Calculated properties

| formula | system | functional | remark | result |
|---|---|---|---|---|
| clean (0001) facet of Ru | reaction [C6H9]* + RuO4 → [C6H9]O2RuO2* at a full inhibitor layer of 1-hexyne (bound by BuCCH → C6H9* + ½ H2; 6.3 per nm²), less one molecule per cell,, 1.57 nm² periodic slab, gas held at 10 Pa | transition-state theory on rev-vdW-DF2//r2SCAN+rVV10 | not checked against measurements; from a constrained structure, not a true saddle; the adsorbed precursor is ionized, so this holds only at about one per cell; the rate leaves out the wait in a deeper state, so may be far too fast; the top may be a constrained point on the way into the layer; with estimated vibrations | log10 of net reaction events per site per second at 150 °C, disregarding competing reactions 3.4; log10 of net reaction events per site per second at 250 °C, disregarding competing reactions 2.9; log10 of net reaction events per site per second at 350 °C, disregarding competing reactions 1.7 |
| non-crystalline HfO2 with 6.7 surface OH groups per square nanometer | reaction O-H* + HfCp(OMe)3 → O-Hf(OMe)3* + CpH (HfCp(OMe)3 = (cyclopentadienyl)trimethoxohafnium) at a full inhibitor layer of butanethiol (bound by BuSH + OH* → C4H9S* + H2O; 3.3 per nm²), A = 1.19 nm² per cell | optB88-vdW//r2SCAN+rVV10 | not checked against measurements; one patch of a glass that a learned potential made | energy of the transition state with respect to the separated reactants 0.38 eV; activation barrier relative to the adsorbed state 1.34 eV; transition-state destabilization by the inhibitor (positive if raised), inhibited minus uninhibited surface at their respective best sites 2.01 eV; E(adsorbed products) − E(separated reactants) -0.27 eV; reaction energy from the separated reactants to the separated products 0.36 eV |
| clean (110) facet of Ta | reaction MoF6 → MoF4* + F* + F* (in which further bonds part too), 1.23 nm² periodic slab, gas held at 10 Pa | transition-state theory on r2SCAN+rVV10 | this method missed its lab check on sticking probabilities; a higher saddle may lie on the way; a lower path may exist; from a constrained structure, not a true saddle; its electronic state is in doubt; other bonds change too; the adsorbed molecule has a nearly broken bond; the path was followed in a higher electronic state; with estimated vibrations | base-10 logarithm of the Arrhenius A factor for reaction from the adsorbed precursor state in s⁻¹ at 250 °C 11.4; base-10 logarithm of the unimolecular rate constant from the adsorbed state in s⁻¹ at 250 °C 10.9 |
| bare TiN(100) | reaction RuO4 → RuO3* + O* at a full inhibitor layer of 2,2,6,6-tetramethyl-3,5-heptanedione (enol) (bound by Hthd → C11H19O2* + ½ H2; 1.7 per nm²), 1.78 nm² cell, gas at 10 Pa | transition-state theory on optB88-vdW//r2SCAN+rVV10 | not checked against measurements; from a constrained structure, not a true saddle; its electronic state is in doubt; no saddle was found; other bonds change too; with estimated vibrations | log10 of net reaction events per site per second at 150 °C, disregarding competing reactions 4.3; log10 of net reaction events per site per second at 250 °C, disregarding competing reactions 4.3; log10 of net reaction events per site per second at 350 °C, disregarding competing reactions 4.2 |
| methylated amorphous SiO2 with 2.8 Si-CH3/nm² and 1.4 OH/nm² (model of SiOCH) | reaction O-H* + CCTBA → O-Co2(CO)6(C6H10·H)* (CCTBA = dicobalt hexacarbonyl tert-butylacetylene), 1.45 nm² periodic slab, gas held at 10 Pa | transition-state theory on ωB97M-V//r2SCAN+rVV10 | r2SCAN+rVV10 missed its lab check on sticking probabilities; a lower path may exist; its electronic state is in doubt; one patch of a glass that a learned potential made; the product can fall back, so it assumes a further step that takes 1 s; the slab may have a lower form; with estimated vibrations | log10 of net reaction events per site per second at 150 °C, disregarding competing reactions -24.3; log10 of net reaction events per site per second at 250 °C, disregarding competing reactions -20.3; log10 of net reaction events per site per second at 350 °C, disregarding competing reactions -17.7; log10 of net reaction events per site per second at 450 °C, disregarding competing reactions -17.1 |
| bare Mo(110) | AlCl3 adsorbed on a full inhibitor layer of butanethiol (bound by BuSH → C4H9S* + ½ H2; 5.9 per nm²), less one molecule per cell,, 1.54 nm² cell | transition-state theory on rev-vdW-DF2//r2SCAN+rVV10 | not checked against measurements; it binds more strongly between the inhibitors; with estimated vibrations | decadic logarithm of the molecular desorption rate constant in s⁻¹ at 150 °C 12.2 |
| bare Pt(111) | reaction Hf(NMe2)4 → Hf(NMe2)3* + NMe2* (Hf(NMe2)4 = tetrakis(dimethylamido)hafnium) at a full inhibitor layer of butanal (bound by butanal → C4H7O* + ½ H2; 5.4 per nm²), less one molecule per cell,, 1.67 nm² cell, gas at 10 Pa | transition-state theory on rev-vdW-DF2//r2SCAN+rVV10 | not checked against measurements; from a constrained structure, not a true saddle; the final products' energy is unknown; the reference layer relaxed to a lower form; with estimated vibrations | log10 of net reaction events per site per second at 150 °C, disregarding competing reactions -33.8; log10 of net reaction events per site per second at 250 °C, disregarding competing reactions -28.7; log10 of net reaction events per site per second at 350 °C, disregarding competing reactions -25.3 |
| clean NiAl (110) facet | reaction Hf(NMe2)4 → Hf(NMe2)3* + NMe2* (Hf(NMe2)4 = tetrakis(dimethylamido)hafnium) at a full inhibitor layer of butanethiol (bound by BuSH → C4H9S* + ½ H2; 6.5 per nm²), less one molecule per cell,, A = 0.92 nm² per cell | optB88-vdW//r2SCAN+rVV10 | not checked against measurements; a product has no bond to the surface, and might desorb; a surface atom is drawn up, over an unknown barrier; includes a rearrangement of the surface; the inhibitors move aside, over an unknown barrier; the reference layer relaxed to a lower form | E(adsorbed products) − E(separated reactants) 0.78 eV |
| W(110) with a (2×1) array of threefold-coordinated O adatoms at a coverage of 0.5 ML | reaction Ru(EtCp)2 → C14H17Ru* + H* (by C-H scission, on the surface's metal atoms; Ru(EtCp)2 = bis(ethylcyclopentadienyl)ruthenium) at a full inhibitor layer of butanethiol (bound by BuSH → C4H9S* + ½ H2; 5.3 per nm²), 1.70 nm² periodic slab, gas held at 10 Pa | transition-state theory on r2SCAN+rVV10 | not checked against measurements; from a constrained structure, not a true saddle; the final products' energy is unknown; with estimated vibrations | log10 of net reaction events per site per second at 150 °C, disregarding competing reactions -74.4; log10 of net reaction events per site per second at 250 °C, disregarding competing reactions -60.3; log10 of net reaction events per site per second at 350 °C, disregarding competing reactions -50.8 |
| hydroxylated rutile SnO2(110), with 4.7 terminal OH and 4.7 bridging OH per nm² | bis(cyclopentadienyl)ruthenium adsorbed, 1.29 nm² cell | optB88-vdW//r2SCAN+rVV10 | not checked against measurements; an electron probably moves on adsorption; sensitive to the slab's thickness | molecular ΔE_ads (negative for binding) -0.85 eV |
| AlN(0001), with NH2 on three in four of the top Al atoms and NH3 on the rest, carrying the product of N-H* + MoO2(acac)2 → N-MoO(OH)(acac)2* | reaction MoO(OH)(acac)2* + H2 → MoHO(acac)2* + H2O, A = 1.00 nm² per cell | HSE06-D3(BJ)//r2SCAN+rVV10 | not checked against measurements; the polar slab has an unscreened field; the precursor's own reaction is doubtful; the reference surface relaxed to a lower form | energy of the transition state with respect to the separated reactants 1.86 eV; E(adsorbed products) − E(separated reactants) -0.02 eV; reaction energy from the separated reactants to the separated products 0.52 eV; gaseous product desorption energy 0.54 eV |
| Si(100)-(2×1) with H-Si-Si-H surface dimers (one H per dimer atom) | MoOCl4 adsorbed, 1.18 nm² periodic slab, gas held at 10 Pa | transition-state theory on HSE06-D3(BJ)//r2SCAN+rVV10 | not checked against measurements; an electron probably moves on adsorption; its electronic state is in doubt | log10 θ_mol,eq (fractional, non-reactive) at 250 °C -5.1 |
| clean (111) facet of Cu | Si(NCO)4 adsorbed on a full inhibitor layer of butanethiol (bound by BuSH → C4H9S* + ½ H2; 6.1 per nm²), A = 1.48 nm² per cell | r2SCAN+rVV10 | - | d_min(C_molecule–H_inhibitor) 2.70 Å; Si height of the precursor above the pristine layer's top heavy atom 3.6 Å; adsorbate net charge from Bader analysis -0.02 e |
| wurtzite CoO(0001) with 5.7 bridging OH per nm² (a model of cobalt's native oxide) | reaction O-H* + RuCpEt(CO)2 → O-RuEt(CO)2* + CpH (RuCpEt(CO)2 = dicarbonyl(cyclopentadienyl)(ethyl)ruthenium), 1.40 nm² cell | HSE06-D3(BJ)//r2SCAN+rVV10 | r2SCAN+rVV10 missed its lab check on barriers | activation barrier relative to the adsorbed state 1.79 eV; energy of the transition state with respect to the separated reactants 0.96 eV |
| Ru(chd)(CO)3-dosed a-Al2O3, 7.2 OH/nm², i.e. Ru(chd)(CO)3 → Ru(chd)(CO)2* + CO | reaction Ru(chd)(CO)2* + H2 → Ru(chd)(CO)(H2)* + CO, 1.11 nm² periodic slab, gas held at 10 Pa | transition-state theory on optB88-vdW//r2SCAN+rVV10 | not checked against measurements; one patch of a glass that a learned potential made; the ligand could probably leave far faster unaided; the slab has a lower form | log10 of net reaction events per site per second at 150 °C, disregarding competing reactions -15.5; log10 of net reaction events per site per second at 250 °C, disregarding competing reactions -11.5; log10 of net reaction events per site per second at 350 °C, disregarding competing reactions -8.8; log10 of net reaction events per site per second at 450 °C, disregarding competing reactions -6.9 |
| amorphous MoO3 with 4.1 OH per nm² (a model of molybdenum's native oxide), carrying the product of Mo(MeCp)(CO)2(NO) → Mo(MeCp)(CO)(NO)* + CO | reaction Mo(MeCp)(CO)(NO)* + H2 → MoH(CO)(NO)* + MeCpH, 1.46 nm² periodic slab, gas held at 10 Pa | transition-state theory on rev-vdW-DF2//r2SCAN+rVV10 | not checked against measurements; a higher saddle may lie on the way; a lower path may exist; a spin crossing wasn't calculated; its electronic state is in doubt; one patch of a glass that a learned potential made; the precursor's own reaction is doubtful | log10 of net reaction events per site per second at 150 °C, disregarding competing reactions -15.9; log10 of net reaction events per site per second at 250 °C, disregarding competing reactions -12.2; log10 of net reaction events per site per second at 350 °C, disregarding competing reactions -9.7; log10 of net reaction events per site per second at 450 °C, disregarding competing reactions -7.9 |
| bare Co(0001) | reaction Ru(PhEt)(Et-chd) → Ru(PhEt)* + Et-chd* (Ru(PhEt)(Et-chd) = (1-ethyl-1,4-cyclohexadiene)(ethylbenzene)ruthenium), 1.47 nm² cell, gas at 10 Pa | transition-state theory on r2SCAN+rVV10 | this method missed its lab check on sticking probabilities; crowded by its periodic images; from a constrained structure, not a true saddle; the adsorbed molecule has a nearly broken bond; with estimated vibrations | log10 of net reaction events per site per second at 150 °C, disregarding competing reactions 1.7; log10 of net reaction events per site per second at 250 °C, disregarding competing reactions 3.8; log10 of net reaction events per site per second at 350 °C, disregarding competing reactions 4.1; log10 of net reaction events per site per second at 450 °C, disregarding competing reactions 4.0 |
| bare cubic TaN(100), distorted | reaction butanal → C4H7O* + H* (by C-H scission, with the H going to the surface's N), 1.54 nm² cell | optB88-vdW//r2SCAN+rVV10 | r2SCAN+rVV10 missed its lab check on barriers; a bond of the adsorbed molecule is much longer than in the gas; its electronic state is in doubt; the ideal slab's distortion is peculiar to this cell | activation barrier relative to the adsorbed state 1.29 eV |
| La2O3(0001) (hexagonal, hydroxylated, 10.0 OH/nm²) | MoCl5 adsorbed on a full inhibitor layer of aniline (bound by aniline + OH* → C6H6N* + H2O; 3.3 per nm²), less one molecule per cell,, 1.20 nm² periodic slab, gas held at 10 Pa | transition-state theory on rev-vdW-DF2//r2SCAN+rVV10 | not checked against measurements; the adsorbed precursor is ionized, so this holds only at about one per cell; the slab has a lower form; the surface has many forms, and lower ones may exist; with estimated vibrations | log10 θ_mol,eq (fractional, non-reactive) at 400 °C -5.6 |
| amorphous RuO2 film on Ru(0001) bearing 3.8 OH/nm² (model of the native oxide on Ru) | dicarbonyl(cyclopentadienyl)(ethyl)ruthenium adsorbed, A = 1.57 nm² per cell | r2SCAN+rVV10 | not checked against measurements; one patch of a glass that a learned potential made | molecular ΔE_ads (negative for binding) -1.13 eV |
| m-ZrO2(-111) hydroxylated with 4.5 bridging OH nm⁻² | tricarbonyl(trimethylenemethane)ruthenium adsorbed on a full inhibitor layer of ethanol (bound by EtOH + OH* → C2H5O* + H2O; 4.5 per nm²), less one molecule per cell,, A = 1.33 nm² per cell | transition-state theory on rev-vdW-DF2//r2SCAN+rVV10 | not checked against measurements; with estimated vibrations | Arrhenius parameter Ea of molecular desorption at 250 °C 0.66 eV; decadic logarithm of the molecular desorption rate constant in s⁻¹ at 150 °C 9.6; decadic logarithm of the molecular desorption rate constant in s⁻¹ at 250 °C 11.1; decadic logarithm of the molecular desorption rate constant in s⁻¹ at 350 °C 12.1 |
| (0001)-oriented wurtzite ZnO with a hydroxyl-terminated surface carrying 5.6 bridged OH groups/nm² | reaction C6H6N* + H* → aniline at a full inhibitor layer of aniline (bound by aniline + OH* → C6H6N* + H2O; 4.9 per nm²), A = 1.44 nm² per cell | rev-vdW-DF2//r2SCAN+rVV10 | r2SCAN+rVV10 missed its lab check on layers' densities and losses; the polar slab has an unscreened field | largest barrier from a minimum on the path itself 1.80 eV; gaseous product desorption energy 0.67 eV |
| non-crystalline TiO2 with 4.1 surface OH groups per square nanometer | reaction [C4H9O3P]H* + Ru(EtCp)2 → [C4H9O3P]Ru(EtCp)* + EtCpH (Ru(EtCp)2 = bis(ethylcyclopentadienyl)ruthenium) at a full inhibitor layer of butylphosphonic acid (bound by BuPO3H2 + OH* → PC4H10O3* + H2O; 3.4 per nm²), 1.46 nm² periodic slab, gas held at 10 Pa | transition-state theory on optB88-vdW//r2SCAN+rVV10 | not checked against measurements; one patch of a glass that a learned potential made; with estimated vibrations | log10(k_des/s⁻¹) of the gaseous product at 250 °C 4.9 |